In₂Al₄P₃As₃ (space group #156) by r2SCAN => average volume per atom 23.4 Å3/atom